Simulation summary

Al2MoBO6 [#62]
functional: r2SCAN+U
density: 4.64 g/cm³
energy above competing phases: 61 meV/atom

AlSnAsO4 [Pnma]
functional: r2SCAN+rVV10
formation energy: -2.08 eV/atom